Computed values

DFT (r2SCAN) gives a free-standing [100] nanowire (d = 0.76 nm) of cubic W (Im3̄m) (9 atoms per unit cell) a mean change in bond length on relaxing from the ideal cut of -3.2 % and a largest distance between nuclei across the wire of 5.8 Å.
DFT (r2SCAN) gives an O atom (bonded to 4 Zn; 3.04 Å from the defect) at an O vacancy (charge +2; the missing O was bonded to 2 Ga and 1 Zn; nearest metals Zn at 2.7 Å, Ga at 2.7 Å, Ga at 3.1 Å, Zn at 3.7 Å and Ga at 3.8 Å) in amorphous Ga-Zn oxide (Ga:Zn = 1:1) (remark: such values missed their lab check; a learned potential made the glass) a quadrupole coupling C_Q of ¹⁷O of 2.01 MHz and a field-gradient asymmetry η of 0.75.
r²SCAN+rVV10 predicts that the etch step *NbOCl2 + *Cl → NbOCl3(g) (the Nb is an adatom, and takes Cl from the terrace) on Nb(110) with a terrace Cl density of 0.8 per nm² (1.23 nm² surface cell) has a Nb-Cl distance at the transition state (a bond that the reaction forms) of 3.11 Å, a Nb-Cl distance at the transition state (a bond that the reaction breaks, shortest of 4) of 2.56 Å, a Nb-Cl distance at the transition state (a bond that the reaction breaks, longest of 4) of 4.03 Å and a lower bound on the transition state's imaginary frequency of 112 cm-1.
rev-vdW-DF2 predicts that the reaction Ru(CH2CHCHCH2)(PhEt)* → Ru(PhEt)* + CH2CHCHCH2* on Ru(10-11) (PhEt: ethylbenzene) (remark: this method missed its lab check; the barrier may be far too high, as the path may not begin at the reactant's lowest pose; the saddle is mainly another motion than the bond's breaking) has an activation barrier from the adsorbed reactant of 0.56 eV and an energy of the transition state relative to the gas-phase reactant of -4.48 eV.
DFT (PBEsol) gives hexagonal ZrMoP (P6̄2m) (cell and coordinates from the r²SCAN meta-GGA) a product ρλ of resistivity and mean free path (constant mean free path, along a) of 39.4 ×10⁻¹⁶ Ω m², a product ρλ of resistivity and mean free path (constant mean free path, along c) of 18.2 ×10⁻¹⁶ Ω m² and a product ρλ of resistivity and mean free path (constant mean free path, from the conductivity's mean over directions) of 28.4 ×10⁻¹⁶ Ω m².
DD-RSH-CAM gives a F dopant on an O site (F_O) in C-type Y₂O₃ a distance from the F atom to its nearest neighbour, Y (charge +1) of 2.36 Å, a displacement of the F atom from the lattice site (charge +1) of 0.05 Å, a distance from the F atom to its nearest neighbour, Y (charge 0) of 2.34 Å, a displacement of the F atom from the lattice site (charge 0) of 0.07 Å, a distance from the F atom to its nearest neighbour, Y (charge -1) of 2.24 Å and a displacement of the F atom from the lattice site (charge -1) of 0.31 Å.
harmonic transition-state theory on r²SCAN+rVV10//rev-vdW-DF2 gives the reaction SiHF* → SiF* + H* on Ir(211) (remark: the same calculation in rev-vdW-DF2 missed its lab check on barriers; the saddle is mainly another motion than the bond's breaking) a log10 of the forward rate constant in s⁻¹ (200 °C) of 12.4, a log10 of the forward rate constant in s⁻¹ (300 °C) of 12.4, a log10 of the forward rate constant in s⁻¹ (400 °C) of 12.4 and a log10 of the backward rate constant in s⁻¹ (300 °C, per site at unit coverages) of -4.3.
RPBE + harmonic transition-state theory on rescaled r²SCAN geometries and vibrations gives N hopping between interstitial positions in cubic Rh (Fm3̄m) (N₂ pressure of 1 bar, dilute limit assumed, compound phases excluded) (remark: the same calculation in r2SCAN missed its lab check on diffusivities) a log10 of the permeability in atoms/(m s) (100 °C) of -23.9, a log10 of the permeability in atoms/(m s) (400 °C) of -5.2 and a log10 of the permeability in atoms/(m s) (800 °C) of 3.6.